DFT results

Calculations on the abstraction reaction MoOCl₃ + CH₃ → MoOCl₂ + CH₃Cl in the gas phase with CCSD(T)//ωB97X-D3(BJ) (remark: the same calculation in ωB97M-V missed its lab check on transition metals' reaction enthalpies) yield a reaction enthalpy at 298 K of -28.4 kJ/mol.
Calculations on an isolated pair of neutral Zr and In atoms (lowest electronic state found, head-on collision, by centre-of-mass energy) with scalar-relativistic ωB97M-V (remark: not checked against measurements) yield a distance of closest approach (at 1 eV) of 2.231 Å, a distance of closest approach (at 3 eV) of 2.056 Å, a distance of closest approach (at 10 eV) of 1.791 Å, a distance of closest approach (at 30 eV) of 1.513 Å, a distance of closest approach (at 100 eV) of 1.199 Å and a distance of closest approach (at 300 eV) of 0.936 Å.
Calculations on an O vacancy holding one H in amorphous In-Zn oxide (In:Zn = 1:5) (charge -1, with H bonded to Zn at 1.76 Å, Zn at 1.78 Å, Zn at 1.88 Å, and 2.70 Å from the nearest O) with r²SCAN (remark: a learned potential made the glass; this method's wavenumbers just missed their lab check) yield a highest harmonic wavenumber of H of 1334 cm-1 and a Bader charge of H of -0.48 e.
Calculations on gaseous [AlCl2(NMe2)]2 with PBE0-D3(BJ) yield a Al-Cl distance (centre to ligand) of 2.108 Å, a Al-N distance (centre to ligand) of 1.941 Å, an intrinsic atomic orbital charge on the central Al of 1.03 e, a Bader charge on the central Al of 2.44 e and a distance between the two central atoms of 2.733 Å.
With r²SCAN+rVV10, we obtain for Li single atom on pristine 1H-phase WSe₂ monolayer, free-standing (remark: this method missed its lab check) a binding energy (at its deepest site, against the free atom, positive if bound) of 1.20 eV, an energy relative to the free atom (at the transition state for passing through) of 1.75 eV, an energy relative to bulk Li (at its deepest site) of 0.42 eV and an energy relative to bulk Li (at the transition state for passing through) of 3.37 eV.
Calculations on Y/Ta co-substituted Pca2₁ ZrO₂ (Y on 6.25% of cation sites, Ta on 6.25% of cation sites) (single-domain (001) epitaxial film at 0% in-plane biaxial strain, single Zr₂₈Y₂Ta₂O₆₄ SQS, 1 ∥ long axis, 3 ∥ polarization defined relative to the fluorite phase) with GGA-PBEsol (remark: not checked against measurements) yield a piezoelectric constant d33,f of a clamped film (along its normal) of -4.44 pm/V.
Calculations on the gas-phase ion-pair formation e⁻ + Ru(CO)2 → Ru(CO)⁻ + CO⁺ + e⁻ with B2GP-PLYP-D3(BJ)//ωB97X-D3(BJ) (remark: not checked against measurements; spin-contaminated) yield a thermochemical threshold energy at 0 K of 15.04 eV.
With r²SCAN + SOC, we obtain for alpha-Ge₂Mo (r2SCAN-optimized geometry with lattice parameters b < a < c) a mean Fermi velocity of 3.31 ×10⁵ m/s.
With transition-state theory on rev-vdW-DF2//r²SCAN+rVV10, we obtain for the reaction HfCp(NMe2)3 → C11H22HfN3* + H* (by C-H scission; HfCp(NMe2)3 = (cyclopentadienyl)tris(dimethylamido)hafnium) at a full inhibitor layer of trichloro(propyl)silane (bound by Si(nPr)Cl3 → SiC3H7Cl* + 2 Cl*; 1.3 per nm²), less one molecule per cell, on bare Ru(0001) (1.57 nm² cell, gas at 10 Pa) (remark: not checked against measurements; the inhibitors move aside, over an unknown barrier; with estimated vibrations) a Arrhenius activation energy of the reaction from the adsorbed state (250 °C) of 0.37 eV, a log10 of the rate constant of the reaction from the adsorbed state in s⁻¹ (250 °C) of 9.6, a log10 of the reverse rate constant in s⁻¹ (250 °C) of 4.7 and a log10 of the reaction probability per collision (250 °C) of 0.0.
Calculations on an O atom (of a hydroxyl; neighbours Zn at 2.03 Å (which has 5 O), In at 2.15 Å (5 O), In at 2.30 Å (6 O); H at 0.966 Å; 0.97 Å from the defect) at an O vacancy holding two H (charge +2; as one H on metal and a hydroxyl; the missing O was bonded to 4 In and 1 Zn; nearest metals Zn at 2.0 Å, In at 2.3 Å, In at 2.6 Å, In at 2.7 Å and In at 2.8 Å) in amorphous indium-zinc oxide (5:1 In:Zn) with LAK on r²SCAN geometries (remark: such values missed their lab check; a learned potential made the glass) yield a quadrupole coupling C_Q of ¹⁷O of -6.57 MHz and a field-gradient asymmetry η of 0.34.
With r²SCAN+rVV10, we obtain for a free-standing (111) slab of polar orthorhombic (Pca21) HfO₂ with 2 cation layers (polar along c, F⁻ addition (positive face) paired with O-to-F exchange (negative face), 1 of each per cell, in-plane area 45 Å²) (remark: not checked against measurements; the k-mesh can miss a band edge) an ionisation energy (polarization's positive face) of 7.66 eV, an ionisation energy (polarization's negative face) of 7.03 eV, an electron affinity (polarization's positive face) of 3.05 eV, an electron affinity (polarization's negative face) of 2.42 eV and a theoretical band gap (counting any surface states) of 4.6 eV.
Calculations on H2 adsorbed on a full inhibitor layer of acetylacetone (enol) (bound by Hacac + NH2* → C5H7O2* + NH3; 3.4 per nm²) on a-Si₃N₄ with 4.3 NH₂/nm² and 4.3 NH/nm² (cell footprint 1.16 nm²) with ωB97M-V//r²SCAN+rVV10 (remark: r2SCAN+rVV10 missed its lab check on layers' densities and losses; one patch of a glass that a learned potential made; the slab has a lower form) yield a molecular adsorption energy (negative if bound) of -0.09 eV.
Calculations on body-centered cubic Nb with RPBE + Boltzmann transport with electron-phonon scattering (remark: the same calculation in r2SCAN missed its lab check on Hall coefficients for a constant mean free path; the phonons aren't converged) yield an ordinary weak-field Hall coefficient at 295 K (negative if electron-like) of 0.877 ×10⁻¹⁰ m³/C and a phonon-limited Hall mobility at 295 K of 5.0 cm²/(V s).
Calculations on wurtzite GaN with Er on 25% of the cation sites (stress-free, one quasi-random Ga36Er12N48 cell) with r²SCAN+rVV10 yield a mean Bader charge of Ga of 1.63 e, a mean Bader charge of Er of 1.92 e and a mean Bader charge of N of -1.70 e.
Calculations on an O atom (bonded to 2 In, 1 Ga and 1 Zn; to 1 In, 1 Ga and 1 Zn without the defect; 2.62 Å from the defect) at interstitial H (charge -1; as a hydroxyl; nearest metals In at 2.5 Å, Ga at 2.5 Å, Ga at 2.6 Å, Zn at 2.6 Å and In at 3.1 Å) in amorphous InGaZnO4 of low density (5.53 g/cm³) with LAK on r²SCAN geometries (remark: such values missed their lab check; a learned potential made the glass; metals trap two of the electrons, and in HSE06 such forms are almost never as stable as charge +1; includes a lasting rearrangement of the glass; the sign means little, as η is near 1) yield a quadrupole coupling C_Q of ¹⁷O of -2.53 MHz.
Calculations on a Feᵢ center in alpha-GaN (charge +2, spin 2, about Cs symmetry, nucleus: Ga with 4 N at 1.84 to 2.20 Å and 1 Fe at 2.31 Å, 2.31 Å from the atom with the most spin) with HSE yield a quadrupole coupling eQVzz/h of ⁶⁹Ga of -56.6 MHz, a field-gradient asymmetry η of 0.82, a net spin on the atom (in its Voronoi cell) of -0.007 electrons, a net s spin on the atom (in its PAW sphere) of -0.006 electrons, a net p spin on the atom (in its PAW sphere) of -0.008 electrons and a net d spin on the atom (in its PAW sphere) of 0.003 electrons.
With GGA-PBEsol, we obtain for ytterbium-doped tetragonal ZrO₂ (space group P42/nmc) with Yb on 12.5% of its cation sites and compensating vacancies on 3.12% of its O sites (zero pressure, one Zr₂₈Yb₄O₆₂ SQS) (remark: the same calculation in r2SCAN+rVV10 missed its lab check) an energy relative to the polar Pca21 phase of -35.6 meV per formula unit.
Calculations on the reaction COOH* → CO* + OH* on Mo/Si-terminated tetragonal MoSi2(110) with optB88-vdW//rev-vdW-DF2 (remark: the same calculation in rev-vdW-DF2 missed its lab check) yield an activation barrier from the adsorbed reactant of 0.57 eV.
Calculations on a Pt(Al) center in corundum (Al₂O₃) (charge +1, atom: O with 3 Al at 1.89 to 2.06 Å and 1 Pt at 2.00 Å, 2.0 Å from the defect) with PBEsol ΔSCF on r²SCAN geometries (remark: such values missed their lab check) yield a core-level O 1s binding-energy shift (relative to the perfect crystal) of 0.95 eV.
With RPBE on r²SCAN geometries, we obtain for a Mo(Ti) center in B₂Ti (space group No. 191) (remark: not checked against measurements; may not be converged with the cell's size) a solution energy (against bulk Mo and bulk Ti) of 1.77 eV.
Calculations on the gas-phase dissociative ionization e⁻ + AsH2(NHMe) → AsH2⁺ + NHMe + 2 e⁻ with PBE0-D3(BJ)//ωB97X-D3(BJ) (remark: not checked against measurements) yield a thermochemical threshold energy at 0 K of 11.92 eV.
Calculations on a surface Ni atom (bonded to 6 Al and 4 Ni, and to I of the adsorbate; 0.1 Å below the adsorbate-free surface's top heavy atom; one of 2 alike) beside intact adsorbed TiI4 on pristine NiAl(110) (adsorbed at an areal density of 1.08/nm²) with PBEsol ΔSCF on r²SCAN+rVV10 geometries (remark: its lab check passed, but had no case like this; at best metastable, as a reacted form is lower) yield a core-level Ni 2p3/2 binding energy (from the Fermi level, calibrated to one measured line) of 852.53 eV and a core-level Ni 2p3/2 binding-energy shift (relative to the substrate's own line) of -0.34 eV.
Calculations on an Oᵢ center in InSb-I (Δμi = 0 for all elements, relative to the elemental phases) with rev-vdW-DF2 with HSE06 band edges (remark: an unsure finite-size correction; a lower state may be missing; not checked against measurements) yield a formation energy with Fermi level in mid gap of -1.04 eV and a most stable charge with Fermi level in mid gap of 0.00 e.
With harmonic transition-state theory on optB88-vdW//rev-vdW-DF2, we obtain for the surface step IrF₂* + H* → IrF* + HF* on the (211) face of iridium (remark: the same calculation in rev-vdW-DF2 missed its lab check on barriers) a log10 of the forward rate constant in s⁻¹ (200 °C, per site at unit coverages) of 6.6, a log10 of the forward rate constant in s⁻¹ (300 °C, per site at unit coverages) of 7.7, a log10 of the forward rate constant in s⁻¹ (400 °C, per site at unit coverages) of 8.5 and a log10 of the backward rate constant in s⁻¹ (300 °C, per site at unit coverages) of 7.1.